DFT results

With HSE06, we obtain for rhombohedral Ba₆Ni₅O₁₅ (space group R32, No. 155) (+2% equibiaxial strain in (101̄0)) a largest on-site spin moment of 1.703 μB.